DFT results

When hexagonal Ti₂Ge (P6̄2m, No. 189) is calculated with r2SCAN, the ρph(300 K) in the ab plane is 93.65 μΩ·cm, the phonon-limited resistivity along the c axis at 300 K is 16.39 μΩ·cm, the dimensionless electron–phonon coupling λel-ph is 0.230 and the electronic mean free path ℓ at 300 K is 6.751 nm.
We ran PET-MAD-S 1.6 (machine-learned potential) on orthorhombic Al₂Ga₂N₂AsSb (Pmm2, No. 25) and found that its atomic volume is 17.7 Å3/atom.
When rhombohedral Li₂AgBiBr₆ (R3, No. 146) is calculated with HSE06, the calculated E_gap is 3.61 eV.
We ran r2SCAN on LaNi2As2 (I4/mmm) (-1.5% biaxial strain in the (001) plane) (remark: without LO-TO splitting) and found that its top zone-centre optical mode is 243 cm^-1.
We ran HSE06 on Co2FeSn (P4/mmm) and found that its wavenumber of the lowest-lying optical phonon at the Brillouin zone centre (negative if imaginary) is 137.2 cm^-1.
We ran rSCAN on tetragonal Ru₃Co₂Al₅ (P4/mmm, No. 123) (remark: doubtful: the k-mesh, or the interpolation on it, may be too coarse) and found that its DOS near EF (about ±0.2 eV) is 0.585 states/eV per atom.
When tetragonal Y₂SiSe (P4/mmm, No. 123) (on the lattice of Sc2SiSe) is calculated with HSE06, the calculated E_gap is 0.00 eV.
When Ra2ZrSnO6 (Fm-3m) (+2% biaxial strain in the (001) plane, other dimensions held) is calculated with HSE06+BSE, the 589 nm refractive index with excitonic contributions included is 2.217.